Simulation summary

Crystal & Symmetry & Case & Method & C33 [GPa] & C44 [GPa] & Poisson's ratio (Voigt–Reuss–Hill average) & Longitudinal sound velocity vl (polycrystalline) [km/s] & Transverse sound velocity vt of the polycrystalline aggregate [km/s] & Debye temperature (elastic) [K] \\
\hline
YbAg2P2 & P-3m1 & constrained to the YbZn2P2 lattice & DFT (PBEsol) & 146.1 & 52.68 & 0.333 & 4.466 & 2.237 & 286.0 \\